At the LDA level, a (112̄0) slab of rhombohedral LiGaAsI in R3m (d_slab = 12.4 Å) shows an electron affinity (EA) of 4.25 eV. According to GGA-PBE, a sheet of orthorhombic BAs (boron arsenide) in Fmm2 (1-layer) has an electron affinity (EA) of 4.17 eV. According to GGA-PBE, the (11-20) surface of NaInS2 in R-3m (5.7 Å film) has an electron affinity (EA) of 3.49 eV. At the GGA-PBEsol level, the (100) surface of Ge2Si3 in C2/m (9.8 Å film, hydrogen-capped) shows an electron affinity (EA) of 3.42 eV. According to LDA, a (001) slab of orthorhombic indium monosulfide (d_slab = 3.9 Å) has an electron affinity (EA) of 4.28 eV. At the PBE+D3(BJ) level, a sheet of monoclinic SnGeS₂Se₂ in Pm (3 monolayers) (remark: doubtful) shows an electron affinity (EA) of 5.40 eV. According to r²SCAN+rVV10, a sheet of rhombohedral PbBi₂Se₄ in R3̄m (2 monolayers) has an electron affinity (EA) of 5.07 eV. According to HSE06@PBE, a sheet of monoclinic SnSSe in P2₁/m (1-layer) has an electron affinity (EA) of 5.00 eV. At the SCAN level, a (110) slab of alpha-germanium (H-passivated thin film, t = 18.3 Å) shows an electron affinity (EA) of 4.04 eV. According to r²SCAN, a (010) slab of monoclinic Sn₂Sb₂Te₅ in Cm (d_slab = 12.4 Å) has an electron affinity (EA) of 4.04 eV. At the LAK level, a sheet of SnO in Pmn21 (3 layers) shows an electron affinity (EA) of 3.00 eV. When SnO (P4/nmm) is measured, the electron affinity is 3.8 eV (printed film about 4 nm thick, UPS). According to LDA, a sheet of rhombohedral BiSbSeTe₂ in R3m (1-layer) (remark: doubtful) has an electron affinity (EA) of 4.22 eV. At the GGA-PBE level, a (010) slab of ferroelectric sodium nitrite (d_slab = 8.2 Å) shows an electron affinity (EA) of 4.43 eV. At the GGA-PBEsol level, a (010) slab of monoclinic GeSi₂C₂Sn in Cm (d_slab = 3.4 Å) shows an electron affinity (EA) of 3.75 eV. At the GGA-PBE level, the (110) surface of zinc-blende SiGe in F-43m (15.8 Å film, hydrogen-capped) shows an electron affinity (EA) of 3.53 eV. According to SCAN, a (112̄0) slab of trigonal ordered CdSe₀.₅Te₀.₅ in P3m1 (d_slab = 4.4 Å) has an electron affinity (EA) of 3.46 eV.